DFT results

GGA-PBEsol gives monoclinic NbWGe2Si2 (space group Cm) an energy of formation of -0.4 eV/atom. r²SCAN predicts that triclinic Hg2SiSe2S2 (space group P1) has an energy of formation of -0.4 eV/atom. HSE predicts that tetragonal Ag2PSe4 (space group I-42m) (remark: doubtful: it includes the strain energy of another functional's geometry) has an energy of formation of -0.1 eV/atom. DFT-LDA gives monoclinic AlNbO4 (aluminum niobate) (space group P2/c) (remark: doubtful: it includes the strain energy of another functional's geometry) an energy of formation of -3.2 eV/atom. r2SCAN+rVV10+SOC predicts that orthorhombic cesium lead bromide has an energy of formation of -1.6 eV/atom. SCAN predicts that cubic RhRuHf2 (space group Fm-3m) has an energy of formation of -0.9 eV/atom. SevenNet-l3i5 (machine-learned potential) predicts that tetragonal CdAgNaSiO4 (space group I-4) has an energy of formation of -1.7 eV/atom. GGA-PBEsol gives orthorhombic AlGa3As2Sb2 (space group Cmm2) an energy of formation of -0.2 eV/atom. revTPSS gives orthorhombic Cd5S3Te2 (space group Imm2) (remark: doubtful: it includes the strain energy of another functional's geometry) an energy of formation of -0.5 eV/atom. GGA-PBEsol predicts that tetragonal TlKCl4 (space group I41/a) has an energy of formation of -1.2 eV/atom. PET-OMat-S+D3(BJ) (machine-learned potential) predicts that bismuthinite (bismuth(III) sulfide) (space group Pnma) has an energy of formation of -0.5 eV/atom. In experiments on it, the formation enthalpy is -34.2 kcal/mol (298 K). r²SCAN predicts that rhombohedral Ni3Al2As (space group R-3m) has an energy of formation of -0.3 eV/atom. DFT-LDA gives HgZnS2 (space group Pmn21) an energy of formation of -0.6 eV/atom. OFR2 gives trigonal Mg2BaS3 (space group P-3m1) an energy of formation of -1.7 eV/atom. SevenNet-l3i5 (machine-learned potential) gives rhombohedral Lu2C3N6 (space group R-3c) an energy of formation of -0.9 eV/atom. rMS-RPBEl gives monoclinic In4NSbAs2 (space group Pm) an energy of formation of 0.1 eV/atom. PET-OMat-S+D3(BJ) (machine-learned potential) predicts that 2H-aluminum nitride has an energy of formation of -1.6 eV/atom. When AlN (P63mc) is measured, the formation enthalpy is -318 kJ/mol (hexagonal, 298.15 K). SCAN gives tetragonal Au2Mg2Ca (space group I4/mmm) an energy of formation of -0.8 eV/atom. GGA-PBEsol gives tetragonal GaNiTa (space group I4mm) an energy of formation of -0.3 eV/atom. HSE gives trigonal RuV2TiN4 (space group P-3m1) an energy of formation of -0.9 eV/atom. r²SCAN gives monoclinic Ga2InP2As (space group Cm) an energy of formation of -0.4 eV/atom. r²SCAN predicts that tetragonal PdTaTiHf (space group P4mm) has an energy of formation of -0.3 eV/atom. r2SCAN+SOC gives tetragonal Al3Pd2Nb (space group P4/mmm) an energy of formation of -0.7 eV/atom. r2SCAN-L predicts that HfTaS3Se (space group P3m1) (remark: doubtful: it includes the strain energy of another functional's geometry) has an energy of formation of -1.4 eV/atom.